Simulation summary

an O vacancy holding one H in amorphous In-Hf oxide (In:Hf = 5:1), charge 0, with H bonded to In at 1.84 Å, Hf at 1.99 Å, and 2.59 Å from the nearest O | r²SCAN (remark: a learned potential made the glass) | Bader charge on H -0.56 e
one H sitting in an O vacancy of amorphous In-Zn oxide having In:Zn = 5:1, charge state 0, H–In bond lengths 1.86, 2.17 and 2.43 Å, nearest H–O distance 2.88 Å | r²SCAN (remark: a learned potential made the glass) | Bader charge on H -0.49 e